First-principles data

formula & functional & remark & E$_{TS}$ − E$_{IS}$, with the reactants adsorbed separately as the initial state [eV] \\
\hline
RuO$_{3}$(OH) + H → RuO$_{3}$ + H$_{2}$O reaction with all species adsorbed on Ru(10-15) & r2SCAN+rVV10//rev-vdW-DF2 & the same calculation in rev-vdW-DF2 missed its lab check; the saddle is only one stage's, and another may be higher; DFT didn't follow the whole path & 1.30 \\
the reaction NH3* + Cl* → NH2* + HCl* on Mo(110) & optB88-vdW//rev-vdW-DF2 & the same calculation in rev-vdW-DF2 missed its lab check; probably too high; only an estimate, as no saddle converged & 1.79 \\